Calculations on an O atom (bonded to 3 In and 1 Ga; 2.98 Å from the defect) at interstitial H (charge -1; as H on metal; nearest metals Ga at 1.7 Å, In at 1.9 Å, Zn at 2.2 Å, Ga at 3.0 Å and In at 3.4 Å) in amorphous In-Ga-Zn oxide (In:Ga:Zn = 3:1:2) with r²SCAN (remark: not checked against measurements; a learned potential made the glass; the structure isn't a minimum in HSE06; usually not the lowest form at this charge; without the cell's charged background, about 0.2 eV higher per unit of positive charge; with the core hole its sign may differ) yield an initial-state O 1s core-level binding energy shift relative to the O average in the defect-free film of 0.54 eV and an O 1s BE shift (initial state only, same atom, defective minus pristine) of -0.03 eV.
Calculations on gaseous NbO(NH2)3⁺ (doublet, cation of: triamidooxoniobium) with ωB97X-D3(BJ) yield a net Hirshfeld charge on the Nb atom of 1.00 e, a net Hirshfeld charge on the O atom of -0.34 e, a lowest Hirshfeld charge on a single amido ligand of -0.01 e, a most positive Hirshfeld (stockholder) charge on any NH₂ ligand of 0.35 e, a Hirshfeld spin density on Nb of -0.05 and a Hirshfeld spin density on O of 0.00.
Calculations on the aqueous cleavage of the Si-Cl bond of Si(OSiH3)2(OH)-Cl (a cluster model of SiO2 with leftover Cl) by water (3 further explicit waters, in pure water, associative path) with PBE0-D3(BJ)/SMD//B3LYP-D4 (remark: this method missed its lab check; the change with temperature is unreliable) yield a log10 of the pseudo-first-order Eyring rate constant per bond in s⁻¹ at 80 °C in pure water of 4.5 and a log10 of the pseudo-first-order Eyring rate constant per bond in s⁻¹ at 160 °C in pure water of 4.6.
Calculations on CH2N* → CH2* + N* on the Si-terminated tetragonal MoSi2(112) surface with optB88-vdW//rev-vdW-DF2 (remark: the same calculation in rev-vdW-DF2 missed its lab check; the surface itself rearranges) yield an activation energy from the adsorbed reactant of 0.86 eV.
Calculations on a defect pair of a hydrogen interstitial and a nitrogen-for-oxygen substitution in wurtzite zinc(II) oxide [P63mc, hexagonal] (charge +1, spin 1/2, about Cs symmetry, nucleus: Zn with 3 O at 1.89 to 1.91 Å, 1 H at 2.17 Å and 1 N at 2.30 Å, 2.3 Å from the atom with the most spin) with r2SCAN on HSE06 geometries (remark: the isotropic part lacks core polarization) yield an isotropic hyperfine coupling constant of ⁶⁷Zn of -41.4 MHz and an axial hyperfine parameter b(⁶⁷Zn) (where A∥ = a + 2b) of 6.18 MHz.
Calculations on the H-elimination step cyclo[CCH(O)CH2CH2CHCH]* → cyclo[CCH(O)CH2CHCHCH]* + H* on an Ru(10-11) slab with rev-vdW-DF2 (remark: not checked against measurements) yield a reaction energy relative to isolated adsorbed species, without coadsorbate interactions of -0.46 eV.
Calculations on a free-standing (100) film of 8 cation layers cut from rutile (P42/mnm) GeO2 (bare) with r2SCAN+rVV10 (remark: not checked against measurements; the k-mesh can miss a band edge) yield an ionisation energy (mean of both faces) of 8.71 eV, an electron affinity averaged over both surfaces of 6.03 eV and a calculated band gap (counting any surface states) of 2.68 eV.
Calculations on the reaction CH3CH2CH* → CH3CH2C* + H* on Si-terminated ZrSi2(021) (axes c < a < b) with optB88-vdW//rev-vdW-DF2 (remark: the same calculation in rev-vdW-DF2 missed its lab check) yield an activation energy from the adsorbed reactant of 0.78 eV.
With HISS, we obtain for an O vacancy in the interfacial region of orthorhombic Hf0.5Zr0.5O2(100) on amorphous SiO2 (1.9 Å into the amorphous SiO2 from interface 1, at a site bonded to 2 Si) (remark: one site in one model; a metastable level in HSE06; the same calculation in HSE06 missed its lab check) an ε(+1/0) above the valence band of orthorhombic-phase Hf0.5Zr0.5O2 of 1.84 eV.
Calculations on dissociative electron ionisation of an isolated PdO(OH) molecule giving neutral Pd(OH), O⁺ and 2 outgoing electrons with ωB97M-V//ωB97X-D3(BJ) (remark: not checked against measurements) yield a 0 K thermochemical limit for the reaction of 16.28 eV.
With RPBE, we obtain for a rhodium-for-scandium substitution in L12 scandium trialuminide (remark: not checked against measurements) an algebraically smallest eigenvalue of P_ij, the elastic dipole tensor (positive if the crystal expands) of -3.4 eV, a median of the three elastic dipole tensor eigenvalues (positive when the crystal tends to expand) of -3.4 eV and a highest principal component of the elastic dipole tensor, P_max (positive for expansion of the host) of 1.7 eV.
Calculations on the polar Pca2₁ phase of Hf0.5Zr0.5O2 with 6.25 cat.% Er and compensating vacancies on 1.56% of O sites ((001) film at 0% biaxial strain, one quasi-random Hf15Zr15Er2O63 cell, single domain, axis 1 the long one and 3 along the polarization as counted from fluorite) with PBEsol (remark: not checked against measurements) yield a piezoelectric stress coefficient e33 of -1.30 C/m², a piezoelectric stress coefficient e31 of -1.22 C/m², a piezoelectric stress coefficient e32 of -1.46 C/m², a piezoelectric stress coefficient e15 of -0.18 C/m² and a piezoelectric stress coefficient e24 of 0.69 C/m².
With HSE06 on r2SCAN geometries, we obtain for an O atom (bonded to 1 In and 2 Ga; 3.88 Å from the defect) at interstitial H (charge +1; as a hydroxyl; nearest metals In at 2.6 Å, In at 2.7 Å, In at 2.7 Å, Zn at 2.8 Å and Ga at 3.2 Å) in non-crystalline In–Ga–Zn oxide with [In]:[Ga]:[Zn] = 2:1:1 (remark: such values missed their lab check; a learned potential made the glass) a C_Q(¹⁷O) of 5.48 MHz.
Calculations on a Cl atom (bonded to 3 Co of the surface) of reacted HCl (split into Cl (on Co) and H (on Co)) on pristine Co(0001) (coverage 1.19 per nm²) with RPBE ΔSCF on r2SCAN+rVV10 geometries (remark: other products may be lower) yield a binding energy of the Cl 2p3/2 photoemission line (zero at the Fermi level, calibrated using one measured line) of 198.74 eV.
Calculations on H_i near the a-HfO2/a-In3GaZn2O8 interface (1.7 Å into the amorphous HfO2 from interface 1, bonded to 1 O at charge +1, bonded to 1 In + 1 Zn at charge -1, Fermi level at the VBM of amorphous In3GaZn2O8, against H2 molecules) with r²SCAN (remark: one site in one model; its depth differs with its charge; not checked against measurements) yield an E_f (q = -1) of 2.02 eV.
With HISS, we obtain for an N dangling bond (backed by two Si and one Ga) near the interface of Si3N4 on the polar faces of Al0.25Ga0.75N (1.1 Å into the amorphous Si3N4 from interface 1, the metal face, (0001), of Al0.25Ga0.75N against Si3N4, total charge 0, reaction: N-H + H′2 → N-H′ + HH′) (remark: one path at one site in one model; an end point may not be fully relaxed; more than one step, with one saddle converged; not checked against measurements) a transition state (TS) energy with the non-interacting neutral passivated defect and H2 gas molecule as the reference of 3.84 eV.
With binary-encounter-Bethe (BEB) theory on Hartree-Fock orbitals with an ωB97M-V threshold, we obtain for gaseous BOF2 (name: difluorooxoboron) (remark: not checked against measurements) a total EI cross section (15 eV) of 0.0209 Å², a total EI cross section (20 eV) of 0.269 Å², a total EI cross section (30 eV) of 1.55 Å², a total EI cross section (50 eV) of 3.14 Å², a total EI cross section (70 eV) of 3.88 Å² and a total EI cross section (100 eV) of 4.27 Å².
With LAK on r2SCAN geometries, we obtain for an O atom (bonded to 3 In and 1 Zn; 3.94 Å from the defect) at an O vacancy holding one H (charge +1; as H on metal; the missing O was bonded to 2 In and 2 Ga; nearest metals Ga at 2.1 Å, In at 2.2 Å, In at 2.2 Å, Ga at 2.4 Å and In at 3.5 Å) in non-crystalline In–Ga–Zn oxide with [In]:[Ga]:[Zn] = 3:2:1 (remark: such values missed their lab check; a learned potential made the glass) a C_Q(¹⁷O) of 1.17 MHz.
Calculations on BH adsorbed on Cu(111) with rev-vdW-DF2 yield a net Bader charge of the adsorbate of -0.03 e, a work-function difference between the surface with and without the adsorbate, one adsorbate per 0.9 nm² of 0.07 eV and a largest harmonic frequency of the adsorbed species of 2567 cm^-1.
Calculations on solid Sn(tBu)2(C5H4NSe)2 (C5H4NSe has SMILES [Se-]c1ccccn1) (molecular crystal, space group C2, 1 formula unit per primitive cell) with r2SCAN-D4//rev-vdW-DF2 (remark: the same calculation in rev-vdW-DF2 missed its lab check on differences between like compounds; melting and decomposition are ignored; this method overstates metal-organics' vapor pressures, on average over tenfold) yield a vapour pressure at 25 °C expressed as log₁₀(p/Pa) of -6.1, a vapour pressure at 175 °C expressed as log₁₀(p/Pa) of 1.6, a vapour pressure at 225 °C expressed as log₁₀(p/Pa) of 3.1, a vapour pressure at 275 °C expressed as log₁₀(p/Pa) of 4.3 and a sublimation temperature at 1 Torr vapor pressure of 465 K.
With ωB97M-V without VV10//ωB97X-D3(BJ), we obtain for gaseous Bi(OMe)2 (name: dimethoxobismuth) (remark: not checked against measurements) an isotropic static electronic polarizability of 11.9 Å³.
Calculations on RuO4 adsorbed on bare InP(110) (coverage 0.68 per nm², reacted: split into RuO3 (on In and P) and O (on In and P), 1 Ru-O bond opened) with ωB97M-V//r2SCAN+rVV10 (remark: the same calculation in r2SCAN+rVV10 missed its lab check; other products may be lower) yield an energy of reactive adsorption from the gas phase, negative for exothermic adsorption of -6.82 eV.
Calculations on a lithium-for-aluminum substitution in α-aluminium oxide [R-3c, rhombohedral] (in its lowest form at each charge) with r²SCAN (remark: not checked against measurements) yield a P_min (q = 0), lowest principal value of the elastic dipole tensor P_ij (P > 0 for expansion) of -2.6 eV, a median of the three elastic dipole tensor eigenvalues for the defect with charge 0 (positive when the crystal tends to expand) of 7.2 eV and a largest principal value of the elastic dipole tensor in charge state 0 (positive for lattice expansion) of 13.8 eV.
Calculations on the gas-phase dissociative electron attachment e⁻ + guan → (CH3)2NCNCH(CH3)2⁻ + NiPr (parent molecule: the neutral radical of the N,N'-diisopropyl-2-dimethylamidoguanidinato ligand) with ωB97M-V//ωB97X-D3(BJ) (remark: not checked against measurements) yield a 0 K thermochemical limit for the reaction of 2.30 eV.